Simulation summary

At the r2SCAN+rVV10 level, H-adsorbed Ag(111) (θ = 13.9 H/nm², initially adsorbate-free surface) (lateral cell area of 0.86 nm²) shows a Q_Bader (mean, before modification) of surface Ag that ends up bonded to 3 added H of -0.02 e, a Q_Bader (mean, after modification) of surface Ag bonded to 3 added H of 0.21 e, a mean d(Ag–Ag) of intact back bonds, pre-modification, surface Ag receiving 3 added H of 2.881 Å and an average backbond length to Ag after the modification for surface Ag bound to 3 of the added H (intact backbonds only) of 2.903 Å.

According to r2SCAN+rVV10, Si(100)-p(2×2) + 0.8 S/nm², adsorbed on the bare buckled-dimer surface (lateral cell area of 1.18 nm²) has a Q_Bader (mean, before modification) of surface Si that ends up bonded to 1 added S of -0.01 e, a Q_Bader (mean, after modification) of surface Si bonded to 1 added S of 0.47 e, a mean d(Si–Si) of intact back bonds, pre-modification, surface Si receiving 1 added S of 2.352 Å and an average backbond length to Si after the modification for surface Si bound to 1 of the added S (intact backbonds only) of 2.331 Å.

At the r2SCAN+rVV10 level, GaN(0001), with OH on three in four of the top Ga atoms and H2O on the rest, after adsorbing 3.8 HF per nm² (1.05 nm² cell) (remark: a rebuilt layer, which a real surface needn't reach; the polar slab has an unscreened field; the starting surface has a lower form) shows a mean q_Bader(Ga) before modification, lifted surface Ga bonded to 2 added F atoms of 1.74 e and a mean Bader charge of lifted surface Ga bonded to 2 F from the added atoms, after modification of 2.09 e.

According to r2SCAN+rVV10, Cl/InP(110) with 10.9 Cl atoms nm⁻² adsorbed on the originally clean surface (lateral cell area of 1.47 nm²) (remark: a rebuilt layer, which a real surface needn't reach) has a mean q_Bader(P) before modification, lifted surface P bonded to 1 added Cl atoms of -0.82 e and a mean Bader charge of lifted surface P bonded to 1 Cl from the added atoms, after modification of 0.57 e.

According to r2SCAN+rVV10, initially bare α-Al₂O₃(1-102) with 4.1 × 10¹⁴ O atoms/cm² each replaced by 2 F (lateral cell area of 1.22 nm²) (remark: a rebuilt layer, which a real surface needn't reach) has a mean q_Bader(Al) before modification, lifted surface Al bonded to 3 added F atoms of 2.58 e and a mean Bader charge of lifted surface Al bonded to 3 F from the added atoms, after modification of 2.62 e.